Computed values

crystal	case	functional	remark	result
β-Si₃N₄(0001) terminated with 6.0 NH₂ and 6.0 NH groups per nm²	reaction N-WCl4* + N2H4 → N-WCl3(NHNH2)* + HCl (co-reactant's ligand exchange; following N-H* + WCl5 → N-WCl4* + HCl; the grafted W is bonded to one N of the surface; one surface proton has also moved), 1.50 nm² cell	RPBE//r2SCAN+rVV10	r2SCAN+rVV10 missed its lab check on barriers; a lower path may exist	forward activation energy, maximum minimum-to-transition-state rise 1.21 eV; apparent activation energy (TS relative to the separated reactants) 0.78 eV; reverse barrier from an intermediate 0.98 eV; energetic span of the reaction path, desorption included (largest rise from any state to a later one) 1.21 eV
(2×1)-reconstructed Si(100) carrying one Br on every dimer atom	etch step (*Si)2SiBr2 + Br2(g) → (*Si)SiBr3 + *SiBr (Br2 breaking the Si-Si back bond; once the site has reacted with 1 Br2), 1.18 nm² cell	r2SCAN+rVV10	this method missed its lab check on barriers; a higher saddle may lie on the way; a lower path may exist; includes the strain of a crowded layer; one ligand starts as a bridge to another atom; other bonds change too; the saddle covers only a later part of the step	activation energy Ea, referenced to the adsorbed state 1.48 eV; energy of the transition state relative to the isolated reactants 1.16 eV; highest overall barrier between any state and a later state on the energy profile 1.48 eV
F-covered amorphous SiO₂ (4.1 F atoms/nm²)	etch step (*O)3SiF + Cl2(g) → (*O)2SiClF + *OCl (Cl2 breaking the Si-O back bond), at a site where one Si atom starts bonded to F at 1.56, O at 1.61, O at 1.62, O at 1.63 Å, 1.45 nm² cell	RPBE//r2SCAN+rVV10	r2SCAN+rVV10 missed its lab check on barriers; a lower path may exist; a spin crossing wasn't calculated; one patch of a glass that a learned potential made; one site of one small amorphous model; the surface is metastable, as it has a lower form	activation energy Ea, referenced to the adsorbed state 3.10 eV; energy of the transition state relative to the isolated reactants 3.48 eV; reverse barrier 3.12 eV; highest overall barrier between any state and a later state on the energy profile 3.48 eV
clean Ge(111)-2×2 with adatoms	reaction GeH3CH3(g) → GeH2CH3* + H* (dissociative adsorption; GeH2CH3 goes to the Ge rest atom and H to the Ge adatom) at an adatom and the nearest rest atom (bare Ge and bare Ge), 1.66 nm² cell	HSE06-D3(BJ)//r2SCAN+rVV10	r2SCAN+rVV10 missed its lab check on barriers; a lower path may exist	Ea (relative to the adsorbed state) 0.77 eV; apparent activation energy (TS relative to the separated reactants) 0.33 eV; reverse barrier 1.66 eV; energetic span δE, max(Ej − Ei) with state j after state i 0.77 eV